crystal; symmetry; case; method; result
ZrMnZn4; F-43m; neutral Mn vacancy, periodic cell with 24 atoms; r2SCAN; "density of states N(E) averaged over approximately E_F ± 0.4 eV 0.545 states/eV per atom; spin polarization near the Fermi level -22.21 %; largest local magnetic moment (spin contribution) 3.633 Bohr magnetons"
Sc4IrAg3; R-3m; neutral Sc vacancy (next to 5 Ag, 3 Ir and 6 Sc), periodic cell with 32 atoms; MGGAC; density of states N(E) averaged over approximately E_F ± 0.4 eV 0.690 states/eV per atom
Hf4PdCu; Cmmm; -; PBEsol; density of states N(E) averaged over approximately E_F ± 0.4 eV 0.623 states/eV per atom
SrPd3Au2; P6/mmm; neutral interstitial Sr, periodic cell with 36 atoms; PBEsol; density of states N(E) averaged over approximately E_F ± 0.4 eV 0.508 states/eV per atom